underdense amorphous InGaZnO₄ of density 5.53 g/cm³, O atom (of a hydroxyl; neighbours In at 2.19 Å (which has 5 O), In at 2.30 Å (6 O); H at 0.970 Å; 0.97 Å from the defect) at interstitial H (charge -1; as a hydroxyl; nearest metals In at 2.5 Å, In at 2.7 Å, Ga at 2.9 Å, In at 3.0 Å and Ga at 3.0 Å)
functional: HSE06 on r²SCAN geometries
remark: such values missed their lab check; a learned potential made the glass; it may ionize in a larger cell; metals trap two of the electrons, and in HSE06 such forms are almost never as stable as charge +1; the sign means little, as η is near 1
quadrupole coupling C_Q of ¹⁷O: -6.39 MHz
field-gradient asymmetry η: 0.98